| Formula | Space group | Case | Functional | Result |
|---|---|---|---|---|
| WMoN$_2$ | P$\bar{3}$m1, No. 164 | - | PBE | mean atomic volume 10.2 Å3/atom |
| Pb$_2$HfTaO$_6$ | P4/mmm, No. 123 | (001) in-plane biaxial strain of +1% | PET-OMAD-S (machine-learned potential) | strain energy per atom 3.139 meV atom⁻¹; mean in-plane normal stress in the tension-positive convention 3.650 GPa |
| SrAl2Ga2 | P-3m1 | - | PW91 | N(E) within ~0.2 eV of E$_F$ 0.445 states/eV per atom |
| La2RuAlO6 | P4/mmm | - | PBEsol | formation energy per atom -2.73 eV/atom |